* Ag5SbO4Se (space group P4/nmm): SevenNet-l3i5 (machine-learned potential) energy of formation -0.4 eV/atom